Computed values

An O atom (bonded to 1 In and 2 Ga; to 1 In and 3 Ga without the defect; 2.95 Å from the defect) at an O vacancy (charge +2; the missing O was bonded to 1 In and 2 Ga; nearest metals In at 2.1 Å, Ga at 2.2 Å, Ga at 2.3 Å, Ga at 2.7 Å and Ga at 3.2 Å) in amorphous In-Ga oxide (In:Ga = 1:1) was studied in r²SCAN (remark: such values missed their lab check; a learned potential made the glass; includes a lasting rearrangement of the glass), where its ¹⁷O C_Q equals -3.33 MHz and its quadrupole asymmetry parameter η equals 0.60.

Within LAK on r²SCAN geometries, an O atom (neighbours Ga at 1.83 Å (which has 4 O), Ga at 1.85 Å (3 O), Zn at 2.04 Å (4 O); 2.93 Å from the defect) at an O vacancy (charge +1; the missing O was bonded to 1 In and 2 Ga; nearest metals Ga at 1.8 Å, Ga at 2.3 Å, In at 3.3 Å, In at 3.3 Å and Ga at 3.5 Å) in In-Ga-Zn oxide (amorphous, 1:2:1 metal atomic ratio) (remark: a learned potential made the glass; this form is never the stable one in HSE06) is found to have a s-like net spin within the atom's PAW radius of 0.005 electrons and a p-orbital spin population in the atom's PAW sphere of 0.051 electrons.

polar orthorhombic (Pca21) ZrO2 with Lu on 6.25% of the cation sites and compensating vacancies on 1.56% of the O sites (film orientation (111), 0% biaxial strain, Zr30Lu2O63 simulation cell, one quasi-random structure) was studied in LDA (remark: not checked against measurements), where its lattice constant a equals 5.211 Å, its lattice constant b equals 5.025 Å and its c lattice parameter equals 5.061 Å.

Se at a substitutional site in diamond cubic silicon (space group Fd-3m, cubic) (charge +2, atom: Si with 3 Si at 2.35 Å and 1 Se at 2.51 Å, 2.5 Å from the defect) was studied in r²SCAN ΔSCF (remark: such values missed their lab check; one k-point can split like atoms by about 0.3 eV; the frozen core may make Si's shifts 10 to 20% too large), where its initial-state component of the silicon 2p XPS chemical shift, referenced to the defect-free host equals 1.51 eV.

An isolated [110] nanowire with a diameter of 0.46 nm, made of cobalt (space group Fm-3m, cubic) (4 atoms per unit cell) was studied in r²SCAN on rescaled PBEsol geometries (remark: not checked against measurements), where its excess energy with respect to bulk at 0 K equals 1.562 eV/atom and its excess energy per unit nominal surface area at 0 K equals 2.72 J m-2.

Off-center N on Au's site in AuAl2 (space group Fm-3m) was studied in GGA-PBEsol (remark: not checked against measurements), where its formation energy relative to the most stable N site in the extreme Au-rich limit, where a native defect has zero formation energy equals 0.66 eV, its formation energy relative to the most stable N site in the extreme Al-rich limit, where a native defect has zero formation energy equals 0.00 eV and its ΔE_f relative to the most stable N site (midpoint chemical potentials) equals 0.00 eV.

A pair made of a N monovacancy and a H interstitial in beta-silicon nitride (space group P6_3/m, hexagonal) (charge +1, spin 1/2, on the N site with 3 Si at a mean 1.73 Å, about Cs symmetry, nucleus: Si with 1 H at 1.54 Å and 3 N at 1.70 to 1.71 Å, 3.38 Å from the atom with the most spin) was studied in r²SCAN on HSE06 geometries (remark: this charge is never the stable one), where its integrated spin magnetization in the atom's Voronoi volume equals 0.082 electrons.

Within r²SCAN-D4//ωB97X-D3(BJ), dissociative attachment (e + MnBr → Mn + Br⁻, gas phase) (remark: not checked against measurements) is found to have a thermodynamic energy threshold E_thr at 0 K of 0.20 eV.

Within LDA, rutile-type TiO2 with 1 Si substituted for Ti per 8 formula units (-2% biaxially strained (110) layer, C2/m symmetry, axes in the ideal rutile setting, a ≤ b) (remark: not checked against measurements; for one orientation of the dopants) is found to have an a of 4.494 Å, a lattice parameter b of 4.494 Å, a unit cell parameter c of 2.837 Å, a volume per f.u. of 28.62 Å^3 and a maximum angular distortion of the unit cell from 90° of 2.1 deg.

Within LAK on r²SCAN geometries, an O atom (bonded to 2 In and 1 Ga at 1.83 to 2.13 Å) (the lower in coupling of 2 such) in low-density non-crystalline InGaZnO4 (mass density 5.53 g/cm³) (defect-free, melt-quenched sample 6) (remark: such values missed their lab check; a learned potential made the glass; the sign means little, as η is near 1) is found to have a ¹⁷O C_Q of -4.15 MHz.

C at a vacancy trap on the Si sublattice of titanium disilicide (space group Fddd, orthorhombic) (3 Si and 1 Ti around C, counting Si vacancy formation relative to pure Si, C chemical potential set by diamond) was studied in RPBE on rescaled r²SCAN geometries (remark: not checked against measurements), where its E_sol (no ZPE) equals 2.98 eV.

Within r²SCAN, a Ga atom (bonded to 4 O; 2.99 Å from the defect) at an O vacancy holding one H (charge -1; as H on metal; the missing O was bonded to 3 In; nearest metals In at 1.7 Å, In at 2.1 Å, In at 2.3 Å, Ga at 3.0 Å and Zn at 3.1 Å) in In-Ga-Zn oxide (amorphous, 4:2:3 metal atomic ratio) (remark: not checked against measurements; a learned potential made the glass; it may ionize in a larger cell; metals trap two of the electrons, and in HSE06 such forms are almost never as stable as charge +1; without the cell's charged background, about 0.2 eV higher per unit of positive charge; with the core hole its sign may differ) is found to have an initial-state gallium 1s core-electron binding energy minus its mean value in the film without defects of -0.48 eV and a change in the atom's initial-state Ga 1s binding energy on introducing the defect of 0.04 eV.